net reaction Ru(PF₃)₅(gas) + 15 HCHO(gas) → Ru(solid) + 15 CO(gas) + 5 PH₃(gas) + 15 HF(gas) by rev-vdW-DF2 (remark: this method missed its lab check, putting depositions too far uphill) → reaction energy (electronic) 15.52 eV, ΔG_rxn (200 °C, each gas at 1 bar) 0.58 eV, ΔG_rxn (300 °C, each gas at 1 bar) -2.19 eV, ΔG_rxn (400 °C, each gas at 1 bar) -4.96 eV
the reaction MoOCl4(g) + 2 HCHO(g) → Mo(s) + CO2(g) + CO(g) + 4 HCl(g) by r2SCAN+rVV10//rev-vdW-DF2 (remark: this method missed its lab check, putting depositions too far uphill) → reaction energy (electronic) 0.86 eV, ΔG_rxn (200 °C, each gas at 1 bar) -1.24 eV, ΔG_rxn (300 °C, each gas at 1 bar) -1.62 eV, ΔG_rxn (400 °C, each gas at 1 bar) -2.00 eV